Computed values

Mg3PbZn2S6 (No. 1) by PET-OMAD-S (machine-learned potential) -> bulk modulus B_0 38 GPa
CdH2 (No. 60) by vdW-DF-C09 -> bulk modulus B_0 58 GPa